Calculated properties

Formula & Symmetry & Theory & Remark & Enthalpy of formation [eV/atom] \\
\hline
InGaAl2O6 & Cm & PBEsol+D3(BJ) & doubtful: it includes the strain energy of another functional's geometry & -2.37 \\
WReS$_{4}$ & P-6m2, No. 187 & PBE+D3(BJ) & - & -0.65 \\
Ti$_{3}$TaSi$_{3}$Ge & Pm, No. 6 & r2SCAN+SOC & doubtful: it includes the strain energy of another functional's geometry & -0.43 \\
ordered CdSe$_{0.5}$Te$_{0.5}$ & P3m1, No. 156 & PBEsol+D3(BJ) & - & -0.26 \\